Computed values

[RPBE ΔSCF on r2SCAN+rVV10 geometries] Ru(0001) surface with a 1/4 ML p(2×2) oxygen adlayer in hcp hollow sites, surface Ru atom (bonded to O and 9 Ru, and to Cl of the adsorbate; 1.1 Å below the adsorbate-free surface's top heavy atom; one of 2 alike) beside the adsorbed product of the step MoO2Cl2 → MoO2Cl* + Cl*, adsorbate coverage of 0.99 per nm² (remark: its lab check passed, but had no case like this; the product may have lower forms): binding energy of the Ru 3d5/2 photoemission line (zero at the Fermi level, calibrated using one measured line) = 280.08 eV, ΔEB(Ru 3d5/2) relative to the substrate line = 0.08 eV